crystal & case & functional & remark & result \\
\hline
gas-phase reaction ScF2 → ScF + F & - & ωB97M(2)//PBE0-D3(BJ) & not checked against measurements; a ground state's spin is unsure & BDE_298 626.4 kJ/mol \\
gas-phase reaction Zr(MeCp)2Me(OMe) → Zr(MeCp)Me(OMe) + MeCp & - & r²SCAN-D4//PBE0-D3(BJ) & not checked against measurements & BDE_298 362.3 kJ/mol \\
gas-phase reaction ZnMe2(py) → ZnMe2 + pyridine & py: pyridine & r²SCAN-D4//PBE0-D3(BJ) & not checked against measurements & BDE_298 39.7 kJ/mol \\
the gas-phase reaction Nb(NtBu)(OiPr)3 → Nb(NtBu)(OiPr)2 + OiPr & - & r²SCAN-D4//PBE0-D3(BJ) & not checked against measurements & BDE_298 439.7 kJ/mol \\
gas-phase reaction V(SiMe3)Cl3 → VCl3 + SiMe3 & - & ωB97M(2)//PBE0-D3(BJ) & not checked against measurements & BDE_298 184.1 kJ/mol \\
gas-phase reaction MoO2I2 → MoOI2 + O & - & ωB97M-V//PBE0-D3(BJ) & not checked against measurements; unsure, as CCSD(T) disagrees & BDE_298 553.7 kJ/mol; Δ$_{r}$G (298 K, 1 bar) 506 kJ/mol; Δ$_{r}$G (500 K, 1 bar) 475 kJ/mol; Δ$_{r}$G (700 K, 1 bar) 443 kJ/mol \\
gas-phase reaction TaCl4(NMe2) → TaCl3(NMe2) + Cl & - & ωB97M(2)//PBE0-D3(BJ) & - & BDE_298 368.4 kJ/mol \\
the gas-phase reaction P(NMe2)2 → P(NMe2) + NMe2 & - & PBE0-D3(BJ) & not checked against measurements & BDE_298 267.1 kJ/mol; ΔS of reaction at T = 298 K and p = 1 bar 165 J/(mol K) \\
gas-phase reaction Mo(O)H4 → Mo(O)H3 + H & - & CCSD(T)//PBE0-D3(BJ) & not checked against measurements; a structure keeps a stray imaginary mode & BDE_298 263.2 kJ/mol \\
gas-phase reaction InH2(NEt2) → InH2 + NEt2 & - & ωB97M-V//PBE0-D3(BJ) & not checked against measurements & BDE_298 261.3 kJ/mol; Δ$_{r}$G (298 K, 1 bar) 211 kJ/mol; Δ$_{r}$G (500 K, 1 bar) 178 kJ/mol; Δ$_{r}$G (700 K, 1 bar) 145 kJ/mol \\
gas-phase reaction GeMe3(NEt2) → GeMe2(NEt2) + Me & - & ωB97M-V//PBE0-D3(BJ) & - & BDE_298 322.1 kJ/mol; Δ$_{r}$G (298 K, 1 bar) 274 kJ/mol; Δ$_{r}$G (500 K, 1 bar) 240 kJ/mol; Δ$_{r}$G (700 K, 1 bar) 207 kJ/mol \\
gas-phase reaction InMe2(GeH3) → InMe2 + GeH3 & - & r²SCAN-D4//PBE0-D3(BJ) & not checked against measurements & BDE_298 239.0 kJ/mol \\